Computed values

1. rhombohedral H4GeNCl3 in R3, #146: MACE-MPA-0+D3(BJ) (machine-learned potential) lowest optical-branch frequency at the BZ center (negative for an imaginary mode) 49.44 cm⁻¹
2. trigonal ZrSn2S4Se2 in P3m1, #156, uniaxially strained by +3% along [11-20]: r2SCAN+D3(BJ) E_strained − E_unstrained 7.326 meV atom⁻¹, σ (uniaxial, tension positive) 3.195 GPa
3. tetragonal Al4NPAs2 in P-42m, #111, (001) biaxial strain, ε = -2%: GGA-PBEsol lowest optical-branch frequency at the BZ center (negative for an imaginary mode) 95.82 cm⁻¹
4. CsRbAgSb in Ama2, +1.5% biaxial strain in the (001) plane: GW (G0W0 from HSE06) calculated band gap Eg 2.14 eV